## Hf2N2S (Immm)
DFT-PBEsol results
static εr: 26

## MgZn2O3 (P-3m1), +1.5% biaxial strain parallel to (0001)
DFT-PBEsol results
static εr: 21

## wurtzite BeSe (P63mc), +1.5% biaxial strain in the (0001) plane
DFT-PBEsol results
static εr: 8

## scandium(III) oxide (R3m)
DFT-PBEsol results
static εr: 26
observed: Sc2O3 (phase not stated): static permittivity 14 (single crystal, 298 K, 50 Hz to 50 kHz)

## Ga2AlN3 (Imm2)
DFT-r2SCAN results
static εr: 9

## aluminium oxide (R3m), +1.6% axial strain in the [0001] direction
DFT-PBE results
static εr: 17
observed: unstrained Al2O3 (phase not stated): static permittivity 9 (293 K, at 60 Hz)

## Al5InSb6 (P31m), +1% biaxial strain in the (0001) plane
DFT (LDA) results
remark: doubtful
static εr: 14

## GaAl2PAs2 (P3m1), at 4.5 GPa
DFT-PBEsol results
static εr: 12